DFT results

wurtzite CdS (P63mc) with Al on 2.78% of the Cd sites (5.5×10²⁰ cm⁻³), periodic array of neutral dopants, at the undoped r2SCAN+rVV10 lattice, no spin-orbit coupling
functional: TASK on r2SCAN geometries
remark: the same calculation in HSE06 missed its lab check
theoretical carrier-induced bandgap shift at matched electron density (undoped host, uniform neutralising background): -0.049 eV
optical bandgap increase of the undoped host with as many excess electrons in a homogeneous neutralizing background: 0.926 eV
Drude effective mass of the pure host with as many conduction electrons on a homogeneous positive background: 0.394 mₑ
unscreened Drude plasma energy with the dopants replaced by jellium at the same free-electron density: 1.39 eV

the aqueous cleavage of the Si-N bond of Si(NH2)2-NH in the ring Si(NH2)2NH(SiH2NH)3 (a cluster model of silicon nitride) by H3PO4, 3 further explicit waters, etchant at 1 mol/L, associative path
functional: PBE0-D3(BJ)/SMD//B3LYP-D4
remark: this method missed its lab check
Gibbs energy change ΔG for forming the prereaction complex from the separated reactants at 25 °C: -24.8 kJ mol⁻¹
ΔG‡(TS1) vs. separated reactants (Si–O formation, 25 °C): 11.4 kJ mol⁻¹
free-energy difference at 25 °C (first intermediate, an adduct, minus separated reactants): -38.0 kJ mol⁻¹
ΔG of TS2 vs. separated reactants (H transfer, 25 °C): -41.1 kJ mol⁻¹
Gibbs free energy of the second intermediate (adduct) relative to the separated reactants at 25 °C: -45.2 kJ mol⁻¹
TS3 free energy vs. free reactants (Si-N bond rupture, 25 °C): -25.4 kJ mol⁻¹

reaction Rh(CH2CHCHCH2)(Cp)* → Rh(CH2CHCCH2)(Cp)* + H* on Rh(111) precovered with 12.7 H per nm², surface cell area 1.57 nm²
functional: r2SCAN+rVV10//rev-vdW-DF2
remark: the same calculation in rev-vdW-DF2 missed its lab check on clean surfaces' barriers; the barrier may be too high, as the path starts above the reactants' lowest state; the slab's lower magnetic state isn't used; it binds differently on the clean surface
change in transition-state energy from the clean surface, with both energies relative to the gas: 2.02 eV

SiOCN (amorphous, 11 at% H, model formula Si$_{40}$O$_{40}$N$_{18}$C$_{10}$H$_{14}$), reaction Si-N + CH3OH → Si-OCH3 + H-N of one molecule with one Si-N bond, one representative scissile bond of 1.72 Å making angles of 122° and 127° at N, first shells: 2 O and 2 N around the attacked Si, 3 Si around the leaving N
functional: transition-state theory on r2SCAN+rVV10
remark: not checked against measurements; the glass is a bond-switching model; other bonds change too; the attacked bond doesn't fully break; no tunnelling or back reaction
log10 prefactor (s⁻¹, incl. ZPE term, 25 °C): 14.0
log10 rate coefficient (s⁻¹, molecule already at the bond, 400 °C): -6.7
log10 of the number of reactions per bond per second at 400 °C when equilibrated with the gas at 1 bar: -14.8
log10 prefactor (s⁻¹, incl. ZPE term, 400 °C): 13.0
log10 rate coefficient (s⁻¹, molecule already at the bond, 900 °C): 1.4
log10 of the number of reactions per bond per second at 900 °C when equilibrated with the gas at 1 bar: -6.9

TiN/o-Hf$_{0.5}$Zr$_{0.5}$O$_2$/TiN stack in short circuit ((001)-oriented Pca2_1 film, Ti-terminated (111) electrodes), 8 cation planes thick, ordered alloy, rock-salt TiN strained to fit the film, abrupt single-domain model, polarization counted from cubic fluorite, with 1/2 O added and 1/2 H added for each outermost cation at its top interface, polarized toward the top interface, at the interface that the polarization points toward
functional: r2SCAN+rVV10
remark: not checked against measurements; the film reconstructed here
interface distance d from the film's terminal cations to the electrode's first atomic layer: 2.71 Å
buckling of the first electrode layer: 0.21 Å
σ$_{Bader}$ (electrode half next to the interface): 9.10 e/nm²
mean H Bader charge (outermost H sites of the film): -0.59 e
mean O Bader charge (outermost O sites of the film): -1.40 e
greatest out-of-plane protrusion of the film's H atoms past its interfacial cation layer: 0.54 Å

reaction Ir(CH2CHCHCH2)(Cp)* → Ir(cyclo[CCHCHCHCH])(CH2CHCHCH2)* + H* on Ir(100)
functional: harmonic transition-state theory on rev-vdW-DF2
remark: this method missed its lab check on barriers; an adsorbate's ring lies on the surface, and has nearly left its metal
log₁₀(k_−1/s⁻¹), reverse step, per site with θ = 1 for each reacting adsorbate, T = 300 °C: -29.2

the reaction Ni(CO)4* → Ni(CO)3* + CO* on Si-terminated NiSi2(111) precovered with 5.2 CO per nm², 1.15 nm² cell
functional: harmonic transition-state theory on r2SCAN+rVV10//rev-vdW-DF2
remark: the same calculation in rev-vdW-DF2 missed its lab check on clean surfaces' barriers; the surface itself rearranges; any barrier to entering the layer is left out; may be too fast, as any rise to the separated fragments isn't counted
log10 of the reactive sticking coefficient at 300 °C, neglecting site blocking by the layer: -4.5

2H-aluminum nitride, H$_{\mathrm{i}}$–O$_{\mathrm{N}}$, net spin moment: 1 μB for charge +1, 0 μB for charge 0
functional: HISS + one-dimensional multiphonon theory with HSE06 coupling
remark: one charge is never the lowest (negative U); such values missed their lab check badly, and real capture can be far faster
hole capture cross-section σ$_p$ at 300 K via direct multiphonon emission, defect charge q = 0 before capture: 1.1e-15 cm²